First-principles data

At the r2SCAN50 level, Cd6Te4SSe (Cm, No. 8) (remark: doubtful: it includes the strain energy of another functional's geometry) shows an energy of mixing from Cd6S5Se and Cd6Te5Se in the P31m structure of 6.982 meV/atom. At the MS2 level, Cd6Te3S2Se (Cm, No. 8) (remark: doubtful: it includes the strain energy of another functional's geometry) shows an energy of mixing from Cd6S5Se and Cd6Te5Se in the P31m structure of 15.65 meV/atom.